DFT results

amorphous Si₃N₄ slab terminated by NH₂ (4.3 nm⁻²) and NH (4.3 nm⁻²), N atom (bonded to 2 C and Hf; one of 3 alike) of intact adsorbed Hf(NMe2)4, coverage 0.86 per nm² by r2SCAN on r2SCAN+rVV10 geometries (remark: one small patch, and a learned potential made the glass; the surface is metastable, as it has a lower form; a bond of the surface opens) → ground-state QTAIM charge of N -1.30 e, q_Bader(N) with the core hole (hole charge included) -1.20 e, gain in QTAIM electron population of the adsorbate due to the core hole (exaggerates the charge transfer) 0.11, range of initial-state N 1s core-level shifts among like atoms (max − min) 0.15 eV
amorphous SiO2 with 4.1 OH per nm², N atom (in C12H31MoN4; bonded to H, 2 C and Mo) of reacted Mo(NtBu)2(NMe2)2 (turned into C12H31MoN4 (with H from the slab, on O)), coverage 0.34 per nm² by r2SCAN on r2SCAN+rVV10 geometries (remark: one small patch, and a learned potential made the glass; the surface is metastable, as it has a lower form; other products may be lower) → ground-state QTAIM charge of N -1.14 e, q_Bader(N) with the core hole (hole charge included) -1.20 e, gain in QTAIM electron population of the adsorbate due to the core hole (exaggerates the charge transfer) 0.05